r2SCAN-D4//ωB97X-D3(BJ) predicts that gaseous Co(vtms)(CO)2(NO) (name: dicarbonyl(nitrosyl)(vinyltrimethylsilane)cobalt) (remark: not checked against measurements; the double hybrid and the other functionals disagree) has a VEA of 0.64 eV.